First-principles data

## SbEt3 adsorbed on α-cristobalite SiO2(101) with 4.9 single silanols per nm², adsorbed as the whole molecule, 0.61 per square nanometre
RPBE-D3//r²SCAN+rVV10 results
remark: the same calculation in r2SCAN+rVV10 missed its lab check
E_ads (negative for stable adsorption): -0.62 eV